{"compound": "InGaZnO4 (amorphous, low density, 4.75 g/cm³)", "system": "O atom (bonded to 2 In and 1 Zn; 3.77 Å from the defect) at an O vacancy (charge +2; the missing O was bonded to 1 In, 1 Ga and 1 Zn; nearest metals Ga at 2.1 Å, In at 2.5 Å, Zn at 2.5 Å, In at 3.3 Å and Ga at 3.4 Å)", "method": "HSE06 on r2SCAN geometries", "remark": "such values missed their lab check; a learned potential made the glass", "¹⁷O QCC (C_Q) [MHz]": 4.85}